a free-standing (001) film of 6 cation layers cut from anatase (I41/amd) TiO2, 2×2 cell, with 3 H2O taken up on each face per 57 Å² cell by one-shot HSE06 on r2SCAN+rVV10 orbitals and geometries (remark: not checked against measurements; sensitive to the arrangement of H; the k-mesh can miss a band edge) → two-surface average ionization energy (IE) 7.79 eV
rhombohedral HfO2 (111) slab model (space group R3, No. 146, 5 cation layers, no substrate), indexed on a 5.1 × 5.1 × 5.1 Å cell, at +1.5% biaxial strain, bare, faces named by its polarization as cut by r2SCAN+rVV10 (remark: not checked against measurements; the film left that phase as it relaxed, and what it became depends on the search; the k-mesh can miss a band edge) → ionization energy at the positive polar face 5.04 eV, IP on the negative side of the polarization 7.14 eV, χ (P⁺ surface) 2.20 eV, P− surface electron affinity 4.30 eV, calculated bandgap energy (counting any surface states) 2.84 eV
a free-standing (011) film of 8 cation layers cut from polar orthorhombic (Pca21) ZrO2, polar axis c, at -1.5% biaxial strain, bare, faces named by its polarization as cut by HSE06 on r2SCAN+rVV10 geometries (remark: not checked against measurements; the film left that phase as it relaxed, and what it became depends on the search; the k-mesh can miss a band edge) → ionization energy at the positive polar face 6.78 eV, IP on the negative side of the polarization 6.78 eV, χ (P⁺ surface) 1.67 eV, P− surface electron affinity 1.66 eV, calculated bandgap energy (counting any surface states) 5.11 eV
unsupported (010) nanosheet comprising 6 cationic layers of orthorhombic Pca21-Hf0.5Zr0.5O2, c-axis polarization, alternating hafnium and zirconium planes, H2O uptake of 1 per 27 Å² per side by HSE06 on r2SCAN+rVV10 geometries (remark: this method missed its lab check; sensitive to the arrangement of H; the k-mesh can miss a band edge) → ionization energy from the bulk VBM averaged over both surfaces 7.66 eV
free-standing (110) film of 8 cation layers cut from zinc blende (F-43m) ZnO, Miller indices referred to a 4.5 × 4.5 × 4.5 Å cell, clean surface by HSE06 on r2SCAN+rVV10 geometries (remark: this method missed its lab check; the k-mesh can miss a band edge) → ionization energy from the bulk VBM averaged over both surfaces 7.03 eV